Formula & Space group & System & Method & Density of states within about 0.2 eV of the Fermi level [states/eV per atom] \\
\hline
CoCuAl$_{2}$(0 1 0) surface & Pmc2$_{1}$ & 15.3 Å slab & vdW-DF-C09 & 0.495 \\
PdNiGe(1 0 0) surface & P4/nmm & 9.0 Å slab & DFT-PBEsol & 0.331 \\